- Σ17(530) boundary in molybdenum whose interstice 1 is occupied by carbon: LDA (SIESTA, on a learned potential's structure, single-ζ) GB resistance-area product (RA) 0.733 fΩ m²
- Se for Si in plane 5 (site 8, with 4 Si as neighbours) at a contact of amorphous Ti0.50Si0.50 on Si, wide sample 1: r2SCAN (our DFT code, on VASP's structure) E_seg (bulk → site) -0.22 eV, n-SBH change -0.309 eV
- oxygen on a monolayer of Co on Ru(0001) at +1% strain: r2SCAN (VASP, four layers) O adatom adsorption energy (1/4 ML) -3.23 eV, ν_⊥(O) at 1/4 ML 451 cm^-1
- Σ11(113) cobalt boundary with its compressed lattice site occupied by Si solute: r2SCAN (our DFT code, grain ang: 15, mesh ang: 45, relaxed ang: 10) per-defect segregation energy 0.19 eV, grain-boundary energy γ_GB 0.88 J m⁻²
- S dopant occupying Si site 3 in plane 1 of an amorphous Ti0.50Si0.50 contact to Si (6 Ti and 2 Si nearest neighbors, sample 11): r2SCAN (VASP, unrelaxed, k points: 2) E_seg (bulk → site) -1.86 eV, n-SBH change -0.034 eV
- Σ27(115) copper grain boundary with one oxygen atom occupying interstice 1 and another occupying interstice 2: r²SCAN excess free volume 1.44 Å, GB resistance-area product (RA) 2.493 fΩ m²
- O on Rh(111) exposed to 530 L O2 at 300 K: kinetic Monte Carlo on r2SCAN (VASP, hop ceiling: 0.2) oxygen coverage θ_O 0.48 ML
- a-Ti0.33(Si,Ge)0.67/Si0.5Ge0.5 contact sample #2 with P_Ge at film site #1 (1 Ti + 4 Ge coordination): HSE06 + SOC E_seg (bulk → site) -1.07 eV, n-SBH change -0.134 eV
- Ge migration along the O-Si⁴⁺-O path at the Si(110)/SiO2 interface (model D, around site 20, Si-O-Si angles 140° and 144°): HSE06 (VASP, on relaxed structures, arrangements: 3) defect formation energy relative to the atom in c-Si 4.64 eV
- Cu grain boundary (Σ5, twist, (100)): LDA (SIESTA, on a learned potential's structure, single-ζ) GB resistance-area product (RA) 0.156 fΩ m²
- O–Si(IV)–O jump of oxygen in a-SiO2 (model A, site 80, ∠Si–O–Si = 138°, 171°): HSE06 defect formation energy relative to the atom in c-Si 4.50 eV
- As substituting for Ge in plane 4 (site 3, 1 Ge and 3 Si neighbors) at the a-Ti0.50(Si,Ge)0.50/Si0.5Ge0.5 interface, sample 2: HSE06 + SOC E_seg (bulk → site) -0.53 eV, n-SBH change -0.479 eV
- O on Zr(0001) exposed to 10 L O2 at 450 K: kinetic Monte Carlo on r2SCAN (VASP) oxygen coverage θ_O 0.25 ML
- Σ19(331) boundary in copper with sulfur replacing the host atom at the tight site: PET-MAD (a learned potential) per-defect segregation energy -0.0900 eV, excess free volume 1.31 Å
- Al substituting for Ge in plane 4 (site 3, 1 Ge and 3 Si neighbors) at the a-Ti0.50(Si,Ge)0.50/Si0.5Ge0.5 interface, sample 4: HSE06 (our DFT code, unrelaxed) E_seg (bulk → site) -0.39 eV, n-SBH change 0.696 eV
- insertion of SiH(OCH3) into the H3Si–OH bond: ωB97M-V (Psi4) E_bind of the complex 32.86 kJ/mol
- oxygen on a monolayer of Pd on Au(111) at +2% strain: the mean of r2SCAN and BEEF-vdW O adatom adsorption energy (1/4 ML) -1.36 eV, adsorption energy E_ads of the O added between 1/4 and 1/2 ML -1.08 eV, differential O chemisorption energy (1/2 → 1 ML) 0.07 eV, change in work function at a coverage of 1/4 monolayer 0.56 eV, ν_⊥(O) at 1/4 ML 358 cm^-1, layer inversion energy for the two outermost layers under adsorbed oxygen 0.29 eV atom⁻¹
- the insertion of C(OH)2 into H3Si-SiH3: CCSD(T) at the basis limit insertion TS energy relative to isolated reactants 66.43 kJ/mol, ΔE_r -134.38 kJ/mol
- substitutional B on Si site 2 of plane 2, with 4 Si nearest neighbors, in sample 10 of an amorphous Ti0.50Si0.50 contact to Si: r²SCAN V_doped − V_undoped -11.5 Å³, remaining energy difference once the dopant is removed 0.00046 eV, absolute residual ΔV after dopant removal 0.063 Å³
- Cu Σ9(221) GB with interstitial C (site 1) and substitutional O (large-volume site) and S (small-volume site): PET-MAD (a learned potential, grain ang: 16, relaxed ang: 11) per-defect segregation energy -0.52 eV, grain-boundary energy γ_GB -0.44 J m⁻², excess free volume 1.92 Å
- atomic oxygen on the Zn monolayer supported on Ru(0001): BEEF-vdW (VASP, cutoff ev: 600, free layers: 2, k points: 16, layers: 4) O adatom adsorption energy (1/4 ML) -1.74 eV, ν_⊥(O) at 1/4 ML 405 cm^-1
- substitutional As on Ge site 1 of plane 3, with 4 Ge nearest neighbors, in sample 2 of an amorphous Ti0.50Ge0.50 contact to Ge: HSE06 (VASP, unrelaxed, k points: 4) E_seg (bulk → site) -0.65 eV, n-SBH change -0.511 eV
- O on Nb(110) exposed to 300 L O2 at 600 K: PET-MAD (a learned potential) E_ad of the most recently adsorbed O atoms -4.93 eV, average O adsorption energy -5.46 eV
- Σ5(100) twist grain boundary in Co with F at interstitial site 3, substitutional C at the open site and substitutional B at the compressed site: r2SCAN (our DFT code, mesh ang: 32) per-defect segregation energy -1.23 eV